{"formula": "layered perovskite Sr5Ti4O13 (Ruddlesden-Popper type) with Ba occupying 2 of the Sr sites in every 2 formula units", "case": "lowest arrangement found, stress-free, space group Aea2, the ideal Ruddlesden-Popper cell's axes a ≤ b, single domain at 0 K and fixed strain", "xc": "LDA", "remark": "the same calculation in r2SCAN+rVV10 missed its lab check; functionals disagree on whether it's polar; the cell is polar, so this may be a frozen ferroelectric's response", "differential permittivity along b averaged over fields from −1 to +1 MV/cm": 168, "field-induced polarization along b at 1 MV/cm [μC/cm2]": 14.81, "ESD at 1 MV/cm along b [J/cm³]": 4.99}
{"formula": "Ruddlesden–Popper (RP) compound Ba4Ti3O10", "case": "(001) film at +2% biaxial strain, space group Fmm2, the ideal Ruddlesden-Popper cell's axes a ≤ b, single domain at 0 K and fixed strain", "xc": "r2SCAN+rVV10 with PBEsol's Born charges and ε∞", "remark": "this method missed its lab check", "large-signal out-of-plane permittivity over ±1 MV/cm": 28.7, "through-thickness polarization induced by a 1 MV/cm field [μC/cm2]": 2.46, "stored energy density at an out-of-plane field of 1 MV/cm [J/cm³]": 1.23}
{"formula": "anatase-phase TiO2 in which 1 In and 1 V replace Ti atoms in a cell of 16 formula units", "case": "most stable configuration found, cell and ions fully relaxed, P1 symmetry, ideal anatase axes (a ≤ b), single-domain response at fixed strain, T = 0 K", "xc": "PBEsol", "remark": "the same calculation in r2SCAN+rVV10 missed its lab check; the cell is polar, so this may be a frozen ferroelectric's response", "a-axis relative permittivity between −1 and +1 MV/cm": 74.2, "a-axis polarisation induced by a field of 1 MV/cm in the less polarisable sense [μC/cm2]": 5.99, "energy storage density (ESD) at 1 MV/cm in the stiffer of the ±a directions [J/cm³]": 2.56, "field-induced polarization along a at 1 MV/cm (softer sense) [μC/cm2]": 6.96, "Wst (1 MV/cm, E ∥ a, softer sense) [J/cm³]": 2.83}
{"formula": "rutile TiO2 codoped with 2 Zn_Ti and 4 Ta_Ti per 12 f.u.", "case": "lowest arrangement found, stress-free, space group Cmmm, the ideal rutile cell's axes a ≤ b, single domain at 0 K and fixed strain", "xc": "LDA", "remark": "the same calculation in r2SCAN+rVV10 missed its lab check; undoped rutile TiO2 comes out much too soft", "differential permittivity along b averaged over fields from −1 to +1 MV/cm": 101, "field-induced polarization along b at 1 MV/cm [μC/cm2]": 8.85, "ESD at 1 MV/cm along b [J/cm³]": 4.24}